When Ca4PBiBrCl [P2/m] is calculated with HSE06, the formation energy per atom is -1.6 eV atom⁻¹.

When CaCu2As2 [P-3m1] is calculated with SCAN, the density of electronic states g(E) within roughly 0.2 eV on either side of the Fermi level is 0.692 states/eV per atom.

When Sr2Zn2Al [Immm] is calculated with HSE06, the ΘD (elastic) is 224.8 K.

We ran LDA on In2STeSe [Cc] (remark: doubtful: it includes the strain energy of another functional's geometry) and found that its formation energy per atom is -0.4 eV atom⁻¹.